monoclinic Al2TaNbO8 (space group #8), -3% (100) biaxial strain, out-of-plane dimension fixed | DFT (r2SCAN) | hole effective mass (harmonic mean over directions) 2.749 mₑ | strain energy 35.15 meV/atom | mean in-plane normal stress in the tension-positive convention -16.58 GPa
Pd2AgSn (space group P4/mmm) | DFT (r2SCAN) (remark: without LO-TO splitting) | highest Γ-point phonon frequency 187 cm^-1
tetragonal AgAlGeSe4 (space group #82) | DFT-PBEsol | hole effective mass (harmonic mean over directions) 0.294 mₑ | modulus of rigidity (Hill average) 19.53 GPa | VRH Young's modulus 49.72 GPa | second-order elastic constant C11 52.03 GPa | second-order elastic constant C12 23.76 GPa
rhombohedral Ge7Si2C (space group #160), at a pressure of 12 GPa | revTPSS | calculated E_gap 0.00 eV
orthorhombic ordered MnAl1.5Ga1.5 (space group #35) | hybrid DFT (HSE06) | density of states within about 0.2 eV of the Fermi energy 0.333 states/eV per atom | spin polarization P close to the Fermi level -14.54 % | highest spin magnetic moment among all atomic sites 3.611 Bohr magnetons
monoclinic RbNaCdTe2 (space group #8) | MACE-MPA-0 (machine-learned potential) | highest zone-center phonon frequency of the computed cell 200.3 cm^-1 | total-energy difference E − E(ordered I-4m2) 3.675 meV/atom
tetragonal CrFe5Al2 (space group #139), uniaxial strain ε = +2.4% along [001] | WC | magnetization M 0.49 Bohr magnetons per atom
hexagonal CaAs (space group #194), starting prototype: NiAs | DFT-PBEsol | E_f -0.80 eV atom⁻¹